{"compound": "a-InGaZnO₄ (low density, 5.53 g/cc)", "system": "O atom (bonded to 1 In, 2 Ga and 1 Zn; 3.69 Å from the defect) at an O vacancy holding one H (charge +1; as H on metal; the missing O was bonded to 1 In and 2 Ga; nearest metals Ga at 1.7 Å, In at 2.2 Å, Ga at 2.5 Å, Zn at 3.0 Å and Ga at 3.5 Å)", "method": "LAK on r2SCAN geometries", "remark": "such values missed their lab check; a learned potential made the glass", "nuclear quadrupole coupling constant C_Q of ¹⁷O [MHz]": 2.21}